Computed values

CaBe2GeSi (space group No. 129) by PBE -> heat of formation -0.26 eV atom⁻¹
TcOF2 (space group Cmc21) by r²SCAN+rVV10 -> heat of formation -2.08 eV atom⁻¹
Li2AuF5 (space group P4/ncc) by r²SCAN -> heat of formation -2.15 eV atom⁻¹
K2BaSnSe4 (space group I-42d) by PBE -> heat of formation -1.20 eV atom⁻¹